* Re1 Se4 Ta1 in P-6m2, at 2 GPa: LDA electronic density of states near the Fermi level (within about 0.2 eV) 0.719 states/eV per atom
* InBe4Au3 in R3: MACE-MPA-0 (machine-learned potential) (remark: without LO-TO splitting) highest Γ-point phonon frequency 364 cm^-1